First-principles data

With r2SCAN meta-GGA, we obtain for Mg2Sc (space group #191) an electrons per atom (filled shells, Sc 3d) of 2.1 and a band centre from the Fermi level (filled shells, Sc 3d) of -0.94 eV.
Calculations on Pd3AuGa2 (space group Ibam) with r2SCAN meta-GGA yield an electrons per atom (filled shells, Pd 4d) of 9.3, a band centre from the Fermi level (filled shells, Pd 4d) of -2.84 eV, an electrons per atom (filled shells, Au 5d) of 9.6, a band centre from the Fermi level (filled shells, Au 5d) of -4.92 eV, an electrons per atom (filled shells, Ga 4s) of 1.2 and a band centre from the Fermi level (filled shells, Ga 4s) of -6.69 eV.